Computed values

Ba2PtIn [Amm2] was studied in DFT-r2SCAN, where its enthalpy of formation equals -0.65 eV per atom.
Within DFT-r2SCAN, Li2CdZrSe4 [P2/m] is found to have an enthalpy of formation of -1.29 eV per atom.
Within DFT-r2SCAN, BaGa2O4 [P6_3] is found to have an enthalpy of formation of -2.45 eV per atom.
Pd6Cu3In [P2_1/m] was studied in DFT-r2SCAN, where its enthalpy of formation equals -0.24 eV per atom.
Within DFT-r2SCAN, Y3Pd2Au [Cmmm] is found to have an enthalpy of formation of -0.89 eV per atom.
Na2NbReO6 [P2_1/c] was studied in DFT-r2SCAN, where its enthalpy of formation equals -2.29 eV per atom.
Cu4BrCl5 [Pmmn] was studied in r2SCAN+U, where its enthalpy of formation equals -0.67 eV per atom.
Sc8Fe2Ag [Imm2] was studied in DFT-r2SCAN, where its enthalpy of formation equals -0.02 eV per atom.